compound, space group, experiment, method, result
KNaWBr6, "P-31c, No. 163", -, r2SCAN+U+rVV10, effective mass of electrons 2.10 m0
LiAgSe, "Fddd, No. 70", -, r2SCAN shifted to the HSE06 gap, refractive index n along [100] at λ = 589 nm 2.60; refractive index along the b axis at 589 nm 2.60; RI at 589 nm (along c) 2.52
Sc2ZrAs, Cmcm, -, r²SCAN, number of 3d electrons per scandium atom in filled states 1.9; occupied Sc 3d band centre relative to E_F -1.51 eV; number of 4d electrons per zirconium atom in filled states 3.3; occupied Zr 4d band centre relative to E_F -1.28 eV; number of 4s electrons per arsenic atom in filled states 1.6; occupied As 4s band centre relative to E_F -11.52 eV
Ti3Mn2Co, P4/mmm, -, r²SCAN, shear modulus 69.8 GPa; Young modulus 179 GPa; Poisson's ratio σ 0.28; crystallographic density D_x 6.54 g/cm³; incompressibility K 135 GPa; A^U 0.35
Ni2VBO6, "Pnma, No. 62", -, r2SCAN+U, energy separation to the next valence band of the same spin 0.00 eV
K4ZnPu3O12, "Im-3m, No. 229", -, r2SCAN+U, "number of 5f electrons per plutonium atom in filled states 4.7; plutonium 5f band centre (filled states only, valence band top at zero) -2.03 eV; number of 2p electrons per oxygen atom in filled states 4.6; oxygen 2p band centre (filled states only, valence band top at zero) -2.55 eV"
ZrAsS, "Immm, No. 71", -, r²SCAN, average interband contribution to Im(ε) in the 800–2500 nm range 9.4
CaGaNpCl6, "P-31c, No. 163", -, HSE06, calculated band-gap energy 3.9 eV
silicon dioxide (SiO2), "P-1, No. 2", "SiO2 (amorphous): electron mass 0.5 m_e (film, tunnelling effective mass, thermally grown thin oxide, Fowler-Nordheim tunnelling)", r²SCAN, electron effective mass along a 0.60 m0; electron effective mass m_e* at 4° to [01−1] 0.69 m0; electron effective mass m_e* at 8° to [011] 0.74 m0
ScMgAu2Si2, "P-6m2, No. 187", -, r²SCAN, real part of the relative permittivity at 633 nm 12; imaginary permittivity ε″ at 633 nm 19
Ra2UHfO6, "Fm-3m, No. 225", -, r2SCAN+U, absolute local spin moment on U including SOC 1.56 μB
SrAu2Si2, "I4/mmm, No. 139", -, r²SCAN, number of 5d electrons per gold atom in filled states 9.6; occupied Au 5d band centre relative to E_F -5.30 eV; number of 3p electrons per silicon atom in filled states 3.3; occupied Si 3p band centre relative to E_F -3.53 eV